formula	space group	method	remark	result	lab value
BaCu$_{2}$Se$_{2}$(001) on RbErO$_{2}$(10$\bar{1}$4)	-	r2SCAN+rVV10 with HSE06 band edges	4f levels left out	valence offset (film less substrate) 1.96 eV; conduction offset (film less substrate) -1.44 eV	-
MgI$_{2}$/ZrNCl vdW heterojunction	-	r2SCAN+rVV10 with HSE06 band edges	-	electron barrier from the lower sheet into the upper 2.06 eV	-
Sr$_{4}$As$_{2}$O(001) covered by Au(111)	-	r2SCAN+rVV10	-	shortest distance across 2.58 Å; interface dipole 2.53 eV	-
V$_{6}$Cr$_{5}$Co	#71	r2SCAN+rVV10	-	work of adhesion to MgO(001) by r2SCAN+rVV10 1.40 J/m²; wetting ratio with MgO(001) by r2SCAN+rVV10 0.22	-
junction between Al$_{0.8125}$Ga$_{0.1875}$As and GaAs, coherently strained to (001)-oriented GaAs	-	HSE06 with spin–orbit coupling	-	electron barrier from the first layer into the second -0.188 eV; hole barrier from the first layer into the second -0.475 eV; computed first layer's gap 1.97 eV; computed second layer's gap 1.30 eV	-
Sb$_{2}$Se$_{3}$(100) on TiO$_{2}$(112) (I4$_{1}$/amd)	-	r2SCAN+rVV10 with HSE06 band edges	-	valence offset (film less substrate) 2.74 eV; conduction offset (film less substrate) 0.490 eV	the interface of TiO2 with Sb2Se3: conduction band offset = 0.74 eV (Sb2Se3's edge is the higher, film, from valence band offset and separately derived band gaps, HAXPES Kraut method)
Al0.4375Ga0.5625As/MgS0.5625Se0.4375 on Ge(110)	-	HSE06 with spin–orbit coupling	this method failed a lab check: barrier for electrons	electron barrier from the first layer into the second -0.0395 eV	-
Bi$_{2}$TeO$_{6}$(110) on ZnCN$_{2}$(100)	-	r2SCAN+rVV10 with HSE06 band edges	-	valence offset (film less substrate) -0.872 eV; conduction offset (film less substrate) -2.83 eV	-